Calculated properties

We ran r²SCAN+rVV10 on the short-circuited Rh(110)/Pca2_1-Hf0.5Zr0.5O2(001)/Rh(110) heterostructure (8 cation planes thick, ordered alloy, fcc Rh strained to fit the film, abrupt single-domain model, polarization counted from cubic fluorite, polarized from bottom to top, with one O vacancy in the outermost layer at the top interface, one per 79 Å², neutral cell) (remark: not checked against measurements) and found that its formation energy of a vacancy with respect to O2 at 0 K, without correction is 4.08 eV, its number of electrons donated by the defect to the bottom electrode's own atoms (Bader analysis) is 0.06 and its defect-induced change in total Bader electron population of the top electrode's host atoms is 0.72.
When a short-circuited TaN(111)/Hf0.5Zr0.5O2(001)/TaN(111) capacitor with a polar Pca2_1 film and Ta-terminated electrodes (8 cation planes thick, ordered alloy, rock-salt TaN strained to fit the film, abrupt single-domain model, polarization counted from cubic fluorite, polarized from bottom to top, with one O vacancy in the outermost layer at the bottom interface, one per 79 Å², neutral cell) is calculated with spin-polarized r²SCAN+rVV10 on geometries relaxed without spin (remark: not checked against measurements; an electrode reconstructed; includes a change in the film far from the defect; includes the electrode's rearranging), the formation energy of a vacancy with respect to O2 at 0 K, without correction is 5.12 eV.
When the short-circuited Mo(110)/Pca2_1-Hf0.5Zr0.5O2(001)/Mo(110) heterostructure (8 cation planes thick, ordered alloy, bcc Mo strained to fit the film, abrupt single-domain model, polarization counted from cubic fluorite, polarized from bottom to top, with one O vacancy between cation planes 2 and 3 from the bottom, on a site that is threefold in the bulk, one per 79 Å², neutral cell) is calculated with PBEsol on r²SCAN+rVV10 geometries (remark: not checked against measurements), the formation energy of a vacancy with respect to O2 at 0 K, without correction is 6.05 eV.
We ran PBEsol with a finer k-mesh on r²SCAN+rVV10 geometries on a shorted capacitor of polar (Pca21) Hf0.5Zr0.5O2 (001) between Ti-ended TiN(111) electrodes (8 cation planes thick, ordered alloy, rock-salt TiN strained to fit the film, abrupt single-domain model, polarization counted from cubic fluorite, polarized from bottom to top, with one O vacancy between cation planes 7 and 8 from the bottom, on a site that is threefold in the bulk, one per 79 Å², neutral cell) (remark: not checked against measurements; the film became distorted at an interface) and found that its formation energy of a vacancy with respect to O2 at 0 K, without correction is 5.54 eV.
When a shorted capacitor of polar (Pca21) Hf0.5Zr0.5O2 (111) between Ru(0001) electrodes (6 cation planes thick, ordered alloy, hcp Ru strained to fit the film, abrupt single-domain model, polarization counted from cubic fluorite, polarized from bottom to top, with one O vacancy just under cation plane 2 from the bottom (by its place in the cubic fluorite), on a site that is fourfold in the bulk, one per 45 Å², neutral cell) is calculated with PBEsol on r²SCAN+rVV10 geometries (remark: not checked against measurements), the formation energy of a vacancy with respect to O2 at 0 K, without correction is 5.75 eV.
When a short-circuited RuO2(100)/Hf0.5Zr0.5O2(001)/RuO2(100) capacitor with a polar Pca2_1 film and O-terminated electrodes (8 cation planes thick, ordered alloy, rutile RuO2 strained to fit the film, abrupt single-domain model, polarization counted from cubic fluorite, polarized from bottom to top, with one O vacancy in the outermost layer at the bottom interface, one per 79 Å², neutral cell) is calculated with RPBE on r²SCAN+rVV10 geometries (remark: not checked against measurements; an energy is sensitive to spin; the film became distorted at an interface), the formation energy of a vacancy with respect to O2 at 0 K, without correction is 1.16 eV.
When a short-circuited metal-ferroelectric-metal capacitor with (001)-oriented Pca21 Hf0.5Zr0.5O2 and RuAl(110) electrodes (8 cation planes thick, ordered alloy, CsCl-type RuAl strained to fit the film, abrupt single-domain model, polarization counted from cubic fluorite, polarized from bottom to top, with one O vacancy in the outermost layer at the top interface, one per 79 Å², neutral cell) is calculated with r²SCAN+rVV10 (remark: not checked against measurements), the formation energy of a vacancy with respect to O2 at 0 K, without correction is 3.99 eV, the number of electrons donated by the defect to the bottom electrode's own atoms (Bader analysis) is -0.04 and the defect-induced change in total Bader electron population of the top electrode's host atoms is 1.08.
We ran LDA on r²SCAN+rVV10 geometries on a polar orthorhombic Hf0.5Zr0.5O2(001) thin film (space group Pca2_1) with cobalt-terminated CoSi2(001) top and bottom electrodes shorted together (8 cation planes thick, ordered alloy, fluorite-type CoSi2 strained to fit the film, abrupt single-domain model, polarization counted from cubic fluorite, polarized from bottom to top, with one O vacancy in the outermost layer at the bottom interface, one per 53 Å², neutral cell) (remark: not checked against measurements; the electrode is strained by up to 5.1%) and found that its formation energy of a vacancy with respect to O2 at 0 K, without correction is 4.35 eV.
We ran PBEsol with a finer k-mesh on r²SCAN+rVV10 geometries on a short-circuited IrO2(100)/Hf0.5Zr0.5O2(001)/IrO2(100) capacitor with a polar Pca2_1 film and O-terminated electrodes (8 cation planes thick, ordered alloy, rutile IrO2 strained to fit the film, abrupt single-domain model, polarization counted from cubic fluorite, polarized from bottom to top, with one O vacancy in the outermost layer at the bottom interface, one per 79 Å², neutral cell) (remark: not checked against measurements; includes a change in the film far from the defect; the film became distorted at an interface) and found that its formation energy of a vacancy with respect to O2 at 0 K, without correction is 2.48 eV.